DFT results

## ZrSSe (space group P3m1)
rev-vdW-DF2 results
energy of formation: -1.54 eV/atom

## Pb3CdSn2Se6 (space group Cmmm)
DFT (PBEsol) results
energy of formation: -0.48 eV/atom